Calculated properties

1. monoclinic CCoFe2Ga [#10], S substituting for C (S_C), substitution level 1/6: r²SCAN a-axis length 3.843 Å, b lattice parameter 3.789 Å, lattice parameter c 3.882 Å, average bond length at the dopant site (6 nearest neighbors) 2.148 Å, relative change in volume per atom 4.238 %
2. (010)-oriented tetragonal ordered PbS0.2Se0.4Te0.4 surface [#107], 9.3 Å thick film: GGA-PBEsol ionization potential (IP) 4.47 eV
3. hexagonal B2Ru3Sm [#191]: GGA-PBEsol a-axis length 5.517 Å, lattice parameter c 2.946 Å; vs lab value: a = 5.514 Å (hexagonal CeCo3B2 type)
4. monoclinic ordered Cd0.5Zn0.5Se0.5Te0.5 [#9]: HISS theoretical minimum direct band gap 2.051 eV
5. tetragonal F5MnRb2 [#123], Ti substituting for Mn (Ti_Mn), substitution level 1/4: r²SCAN (remark: doubtful: the moment doesn't fit the electron count, so bands are partly filled on this k-mesh) cell spin magnetic moment 4.684 μB, maximum spin magnetic moment on a single atom 4.182 μB
6. tetragonal K2NbO6Ti [#99], Bi substituting for Ti (Bi_Ti), substitution level 1/4: r²SCAN substitution energy 6.12 eV
7. tetragonal plumbous oxide, Mo substituting for Pb (Mo_Pb), substitution level 1/16: MS1 cell spin magnetic moment 1.985 μB, maximum spin magnetic moment on a single atom 1.469 μB
8. orthorhombic NbTe5 [#63]: r2SCAN+D3(BJ) volume per atom 31.6 Å^3/atom
9. cubic RhZn7 [#225], neutral interstitial C (C_i), 32-atom host supercell: r2SCAN+SOC near-Fermi-level density of states (DOS, window half-width ≈ 0.4 eV) 0.281 states/eV per atom
10. orthorhombic Bi2OSr3 [#63]: GGA-PBEsol near-Fermi-level density of states (DOS, window half-width ≈ 0.4 eV) 0.195 states/eV per atom, shear modulus (VRH average) 20.47 GPa, polycrystalline Young's modulus (Hill) 51.89 GPa, Poisson's ratio (Voigt–Reuss–Hill average) 0.268, longitudinal wave speed c_L in a polycrystal 3.170 km s⁻¹, polycrystalline transverse sound velocity 1.785 km s⁻¹
11. InNb2Ti2, film with its surfaces parallel to the (010) planes, approximately 11 Å thick, indexed in the ordered unit cell, with Sn on the outermost In sites: r²SCAN (remark: doubtful: the cell isn't fully relaxed) net magnetic moment μ 0.48 μB/atom
12. (110)-oriented inverse Heusler CoFe2Si surface [#216], 3.9 Å thick film: MACE-MPA-0 (machine-learned potential) E_surf 2.11 J/m²
13. triclinic PSc3Te [#2], neutral Sc vacancy (V_Sc) (site 1 of 3), 30-atom host supercell, chemical potentials taken from the elemental phases: r2SCAN+D3(BJ) formation energy E_f 1.65 eV
14. (110)-oriented tetragonal Au3Pt surface [#123], 4.1 Å thick film: r²SCAN mean NN distance 2.782 Å, slab thickness between the outermost nuclei 2.143 Å, shortest interatomic distance d_min 2.686 Å
15. (11-20)-oriented rhombohedral AlCo2Ni surface [#160], 5.1 Å thick film: MEAM (force field) E_surf 1.72 J/m²
16. Cs2K2Mg4Sb3As [I4mm]: GGA-PBEsol formation energy -0.61 eV atom⁻¹